- FeSn₂(BO₃)₂ (#12): r2SCAN+U+rVV10 electron effective mass m_e* along the b direction 0.24 m0, conduction-band effective mass 26° off the bc-plane normal 0.65 m0, effective electron mass at 26° to the c direction 1.3 m0
- SrNiPuO6 (C2/c): r2SCAN+U electron effective mass m_e* along the b direction 11 m0, electron m* at 2° relative to the a–b plane normal 34 m0